{"formula": "trigonal Sn3N4", "sg": "No. 159", "xc": "DFT (r2SCAN)", "elastic stiffness constant C33 [GPa]": 200.0, "elastic stiffness constant C44 [GPa]": 46.14}
{"formula": "rhombohedral Sn5S3Se2", "sg": "No. 166", "xc": "DFT (PBEsol)", "volume per atom [Å3/atom]": 24.7}
{"formula": "monoclinic Fe7Co6Ni", "sg": "No. 10", "xc": "PET-OMat-S (machine-learned potential)", "Voigt–Reuss–Hill shear modulus [GPa]": 60.20, "VRH Young's modulus [GPa]": 161.7}
{"formula": "orthorhombic TaNbSe5", "sg": "No. 38", "case": "pressure: 1.5 GPa", "xc": "LAK", "density of states N(E) averaged over approximately EF ± 0.2 eV [states/eV per atom]": 0.548}